1. polar Pca2₁ Hf0.5Zr0.5O2 containing Zn on 6.25% of cation sites together with compensating O-site vacancies on 3.12% of O sites, zero stress, single Hf15Zr15Zn2O62 SQS, homogeneous polarization switching via the tetragonal phase: DFT-LDA (remark: not checked against measurements) switching barrier 29.0 meV per formula unit, energy of the reversed state relative to the start, with the dopants left in place 6.2 meV per formula unit, spontaneous polarization (half the charge switched along c) 47.6 μC/cm²
2. low-density amorphous structure of InGaZnO4 at 5.53 grams per cubic centimetre, O atom (neighbours Ga at 1.82 Å (which has 4 O), Zn at 2.02 Å (5 O), In at 2.08 Å (5 O); 2.38 Å from the defect) at an O vacancy (charge +2; the missing O was bonded to 1 In and 2 Ga; nearest metals In at 2.3 Å, Ga at 2.5 Å, Zn at 2.9 Å, Ga at 3.1 Å and Ga at 3.5 Å): r²SCAN ΔSCF (remark: not checked against measurements; a learned potential made the glass; without the cell's charged background, about 0.2 eV higher per unit of positive charge) core-level O 1s binding-energy shift (relative to its element's mean in the defect-free film) 0.46 eV
3. WF6 on 1 ML OH-capped 4H-SiC(0001) (one OH atop each top Si), molecular adsorption, coverage 1.02 nm⁻²: ωB97M-V//r²SCAN+rVV10 (remark: not checked against measurements; an idealized termination) adsorption energy (negative if bound) -0.30 eV
4. the gas-phase reaction Al(N(CH3)2)Br2 → Al(CH3NCH2)Br2 + H: rev-vdW-DF2//PBE0-D3(BJ) (remark: not checked against measurements) reaction enthalpy at 298 K 374.2 kJ/mol
5. a single Al adatom at an A step (with a square microfacet) of Ru(0001): DFT (PBEsol) (remark: the same calculation in r2SCAN+rVV10 missed its lab check on barriers) hopping barrier on the upper terrace 0.192 eV, hopping barrier along the step's foot 0.658 eV, barrier for descending the step by a hop, from its upper edge 0.351 eV, Ehrlich-Schwoebel barrier by a hop (descent saddle less terrace saddle) 0.397 eV, barrier for descending the step by exchange, from its upper edge 0.596 eV, Ehrlich-Schwoebel barrier by exchange (descent saddle less terrace saddle) 0.642 eV
6. β-Si3N4 (space group P6_3/m, hexagonal), Si_i defect, total spin moment of 1 μB in the -1 charge state and 0 μB in the -2 charge state: r2SCAN meta-GGA (remark: this method missed its lab check) transition level above valence band (-1/-2) 3.93 eV, transition level below conduction band (-1/-2) 1.06 eV
7. the gas-phase dissociative electron attachment e⁻ + ReOCl → ReCl + O⁻: B2GP-PLYP-D3(BJ)//ωB97X-D3(BJ) (remark: not checked against measurements; a ground state's spin is unsure) thermochemical threshold energy at 0 K 5.45 eV
8. Al at the Σ5 (210)[001] symmetric tilt grain boundary in fcc Cu, one solute atom per 0.86 nm²: DFT (PBEsol) (remark: the same calculation in r2SCAN missed its lab check) segregation energy from a substitutional site in bulk Cu (negative if bound) (most stable site) -0.20 eV
9. amorphous mixed oxide of indium, gallium and zinc in the atomic proportions 1:1:2, O atom (bonded to 1 In, 1 Ga and 1 Zn; to 1 In, 1 Ga and 2 Zn without the defect; 3.62 Å from the defect) at interstitial H (charge -1; as a hydroxyl; nearest metals Ga at 2.3 Å, Zn at 2.4 Å, Zn at 2.5 Å, Zn at 2.5 Å and In at 3.1 Å): r2SCAN meta-GGA (remark: such values missed their lab check; a learned potential made the glass; it may ionize in a larger cell; metals trap two of the electrons, and in HSE06 such forms are almost never as stable as charge +1) quadrupole coupling C_Q of ¹⁷O 4.41 MHz, field-gradient asymmetry η 0.45
10. m-HfO2, Mo_Hf defect, net charge 0, spin quantum number 1, approx. C1 local symmetry: HSE06 hybrid DFT net spin on all the Hf atoms 0.04 electrons, net spin on all the Mo atoms 1.64 electrons, net spin on all the O atoms 0.33 electrons
11. layer of Zr adatoms on Si-terminated ZrSi2(021) (lattice parameters c < a < b), surface cell area 0.92 nm²: RPBE//rev-vdW-DF2 (remark: not checked against measurements; lies above a mixture of thinner and denser layers in rev-vdW-DF2) mean formation energy per adsorbate (3.3 per nm², against Zr(s)) -0.14 eV, mean formation energy per adsorbate (5.5 per nm², against Zr(s)) -0.10 eV, mean formation energy per adsorbate (6.6 per nm², against Zr(s)) -0.13 eV, mean formation energy per adsorbate (8.7 per nm², against Zr(s)) -0.20 eV, mean formation energy per adsorbate (10.9 per nm², against Zr(s)) -0.13 eV
12. bare Mo(110) slab, reaction [C8H17S]* + Mo(CO)6 → [C8H17S]Mo(CO)5* + CO at a full inhibitor layer of 1-octanethiol (bound by OctSH → C8H17S* + ½ H2; 5.9 per nm²), 1.54 nm² supercell: rev-vdW-DF2//r²SCAN+rVV10 (remark: not checked against measurements; other bonds change too) reaction energy (from the separated reactants to the separated products) 2.74 eV